Calculated properties

Si(100)-(2×1), with one F on each dimer atom, etch step (*Si)CF3 + HF(g) → *SiF + CHF3(g) (HF breaking the last C-Si back bond; once the site has reacted with 2 F2; C in place of the reacting Si atom), 1.18 nm² cell
functional: rev-vdW-DF2//r2SCAN+rVV10
remark: not checked against measurements; may include the relief of strain in an etched pit
E(separated products) − E(separated reactants): -1.35 eV
relative energy of the adsorbed product state (separated reactants = 0): -1.64 eV
energy required to desorb the volatile reaction product: 0.29 eV

SiOCH model surface of methylated a-SiO2 (2.8 Si-CH3/nm², 1.4 OH/nm²), reaction O-H* + Ta(NtBu)(NMe2)3 → O-Ta(NHtBu)(NMe2)3* (Ta(NtBu)(NMe2)3 = (tert-butylimido)tris(dimethylamido)tantalum), 1.45 nm² of surface per supercell
functional: optB88-vdW//r2SCAN+rVV10
remark: not checked against measurements; one patch of a glass that a learned potential made; the slab may have a lower form
energy change of reaction from isolated reactants to adsorbed products: -2.24 eV

unfunctionalized a-InGaZnO4, reaction HfCl3* → HfCl2* + Cl* (further dissociation; following HfCl4 → HfCl3* + Cl*; the grafted Hf is bonded to three O of the surface), simulation box cross-sectional area: 1.16 nm2
functional: rev-vdW-DF2//r2SCAN+rVV10
remark: not checked against measurements; one patch of a glass that a learned potential made
reaction energy (to the product, at the best site found): -0.16 eV

dissociation of Si2H6* into SiH3SiH2* and H* on Si-terminated hexagonal MoSi2(10-11)
functional: optB88-vdW//rev-vdW-DF2
remark: not checked against measurements; a bond is so stretched that an adsorbate may be little more than its pieces
reaction energy for separately adsorbed reactants and products: -0.91 eV

CH3CCH* dissociation to CH2CCH* + H* at the (111) surface of molybdenum
functional: RPBE//rev-vdW-DF2
remark: not checked against measurements
reaction energy for separately adsorbed reactants and products: -0.35 eV

the reaction CH3CHCHC* → CH2CHCHC* + H* on Al/Rh-terminated RhAl(110)
functional: r2SCAN+rVV10//rev-vdW-DF2
remark: not checked against measurements
reaction energy for separately adsorbed reactants and products: -0.05 eV

Cu2O(100) with 5.6 bridging OH/nm² (model of native copper oxide), reaction O-H* + MoCl5 → O-MoCl4* + HCl at a full inhibitor layer of aniline (bound by aniline + OH* → C6H6N* + H2O; 4.2 per nm²), less one molecule per cell,, 1.43 nm² of surface per supercell
functional: optB88-vdW//r2SCAN+rVV10
remark: not checked against measurements
ΔE, separated reactants → separated products: -0.70 eV

amorphous HfO2 film surface with an areal OH density of 6.7/nm², reaction O-H* + HfCp2Me2 → O-Hf(C5H5)Me2* + CpH (HfCp2Me2 = bis(cyclopentadienyl)dimethylhafnium) at a full inhibitor layer of (dimethylamino)trimethylsilane (bound by SiMe3(NMe2) + H* → SiC3H9* + C2H7N; 2.5 per nm²), 1.19 nm² of surface per supercell
functional: optB88-vdW//r2SCAN+rVV10
remark: not checked against measurements; one patch of a glass that a learned potential made
energy change of reaction from isolated reactants to adsorbed products: 0.36 eV
ΔE, separated reactants → separated products: 0.76 eV

reaction Ti(N(CH3)2)2(Cp)* → Ti(N(CH3)2)2* + (Cp)* on Al-terminated γ-TiAl(110)
functional: r2SCAN+rVV10//rev-vdW-DF2
remark: this method puts whole depositions too far uphill; the energy of spin polarization is rev-vdW-DF2's; the slab's lower magnetic state isn't used
reaction energy for separately adsorbed reactants and products: 0.72 eV

bare TiN(100), reaction InCp → In* + C5H5* (InCp = (cyclopentadienyl)indium), 1.16 nm² cell
functional: r2SCAN+rVV10
remark: not checked against measurements
energy change of reaction from isolated reactants to adsorbed products: -1.28 eV

cyclo[C(O)CHCHCHCHCHCHCH]* + * → cyclo[C(O)CCHCHCHCHCHCH]* + H* over Cu(111)
functional: optB88-vdW//rev-vdW-DF2
remark: not checked against measurements
reaction energy for separately adsorbed reactants and products: 0.81 eV

the reaction cyclo[CH2CH2CH2CH2CHCH]* → cyclo[CH2CH2CH2CHCHCH]* + H* on Si-terminated TiSi(210) (axes b < c < a)
functional: rev-vdW-DF2
remark: not checked against measurements
reaction energy for separately adsorbed reactants and products: 0.21 eV

H atom transfer from adsorbed CH3N to the Si-terminated CoSi2(111) surface, leaving CH2N*
functional: RPBE//rev-vdW-DF2
remark: not checked against measurements
reaction energy for separately adsorbed reactants and products: -0.13 eV

amorphous SiOCN with 11% H (modelled as Si40O40N18C10H14), reaction Si-O + HF → Si-F + H-O of one molecule with one Si-O bond, at one 1.66 Å bond picked as typical, with the attacked Si bonded to 2 O, 1 N and 1 C, and the leaving O to 2 Si at an angle of 120° to the bond
functional: r2SCAN+rVV10
remark: this method missed its lab check on reaction energies; the glass is a bond-switching model; the attacked bond doesn't fully break
product-state energy with the free molecule plus empty glass as the zero of energy (negative = more stable): 0.34 eV

amorphous Al2O3 film surface with an areal OH density of 7.2/nm², reaction Mo(CO)6 → Mo(CO)5* + CO at a full inhibitor layer of butylamine (bound by BuNH2 + OH* → C4H10N* + H2O; 3.6 per nm²), 1.11 nm² of surface per supercell
functional: optB88-vdW//r2SCAN+rVV10
remark: not checked against measurements; one patch of a glass that a learned potential made; the separated products may be too high; the slab has a lower form
ΔE, separated reactants → separated products: 0.61 eV

ZnCl_ads → Zn_ads + Cl_ads on the (0001) surface of cobalt
functional: rev-vdW-DF2
remark: this method puts whole depositions too far uphill
reaction energy for separately adsorbed reactants and products: -0.32 eV

reaction Ir(Me-amd)(CO)2* + O* → Ir(CH3NC(CH3)NCH2)(CO)2* + OH* on Ir(111), Me-amd: N,N'-dimethylacetamidinate
functional: rev-vdW-DF2
remark: this method puts whole depositions too far uphill
reaction energy for separately adsorbed reactants and products: -0.10 eV

C2H2* dissociation to CHC* + H* at the (10-15) surface of ruthenium
functional: r2SCAN+rVV10//rev-vdW-DF2
remark: not checked against measurements
reaction energy for separately adsorbed reactants and products: -0.57 eV

H:Si(001)-2×1 with one P atom paired with the first atom in its dimer, reaction H* + H* → H2(g) (recombinative desorption) at neighbouring atoms of two dimers in one row (Si-H and Si-H), hydrogen-free phosphorus atom, 2.36 nm² lateral cell
functional: HSE06-D3(BJ)//r2SCAN+rVV10
remark: not checked against measurements
E_rxn to fully separated products: 2.35 eV
reaction energy ΔE before by-product desorption, products adsorbed: 2.28 eV
energy cost of desorbing the gaseous product from the surface: 0.08 eV

otherwise bare Si(001)-2×1 with a single-atomic-layer Ge termination, reaction PH2* → PH* + H* (decomposition of an adsorbed fragment; the group's H moves to a surface Ge atom that is two bonds from its site, and its P atom bonds to a surface Ge atom that is two bonds from its site) at the two atoms of one dimer (Ge-PH2 and Ge-H), slab model with a 2.36 nm² lateral cell
functional: rev-vdW-DF2//r2SCAN+rVV10
remark: not checked against measurements; a state with two lone dangling bonds may have a lower, spin-polarized form
reaction energy (ΔE_rxn): 0.66 eV

organosilicate glass (SiCOH) with one methyl group to three Si (modelled as Si30C10O55H30), reaction Si-O + H2O → Si-OH + H-O of one molecule with one Si-O bond, lowest found in a search over such bonds
functional: r2SCAN on r2SCAN+rVV10 geometries
remark: the same calculation in r2SCAN+rVV10 missed its lab check on reaction energies; the glass is a bond-switching model
product-state energy with the free molecule plus empty glass as the zero of energy (negative = more stable): -0.64 eV

SiCl4* dissociation to SiCl3* + Cl* at the (211) surface of rhodium
functional: rev-vdW-DF2
remark: not checked against measurements
reaction energy for separately adsorbed reactants and products: -2.16 eV

non-crystalline HfSiO4, reaction Si-O + H2O → Si-OH + H-O of one molecule with one Si-O bond, single site chosen for a low-energy product: bond length 1.68 Å, Si under attack with 4 O neighbors, departing O with 2 Si neighbors and a bond angle of 130°
functional: rev-vdW-DF2 on r2SCAN+rVV10 geometries
remark: the same calculation in r2SCAN+rVV10 missed its lab check on reaction energies; a learned potential made the glass; other bonds change too; the search is unsure in glasses with a metal
product-state energy with the free molecule plus empty glass as the zero of energy (negative = more stable): -0.80 eV

cyclo[CH2CH2CH2CH2CH]* → cyclo[CH2CH2CH2CHCH]* + H* on Al/Ir-terminated IrAl(110)
functional: rev-vdW-DF2
remark: not checked against measurements
reaction energy for separately adsorbed reactants and products: -0.78 eV